Crystal; System; Theory; Remark; Energy of reaction (final minus initial state) [eV]
dangling bond of O3≡Si• type near the SiO2/Si0.75Ge0.25(001) interface (Si0.75Ge0.25 strained to Si); 3.6 Å into the amorphous SiO2 from interface 2, total charge 0, reaction: Si-H + NH3 → Si-NH2 + H2; DFT-r2SCAN; "one path at one site in one model; the reactants have a lower arrangement; the products have a lower arrangement; not checked against measurements"; -0.29